## YTi2Fe3 (P4/mmm, #123)
r2SCAN results
formation energy: 0.08 eV per atom

## Ca2AuIn (P4/mmm)
rev-vdW-DF2 results
formation energy: -0.66 eV per atom

## CaMo2O4 (I4_1/amd, #141)
SOGGA11 results
formation energy: -1.50 eV per atom

## Ta2WIr (Fm-3m, #225)
HSE06 results
formation energy: -0.40 eV per atom